Calculated properties

* Cu16Fe8Si7AsSe32 [C2, #5]: r²SCAN shear modulus 26 GPa, Young's modulus 69 GPa
* MgCd2S3 [Cmc21], (310) surface: r²SCAN+rVV10 surface energy 0.60 J/m²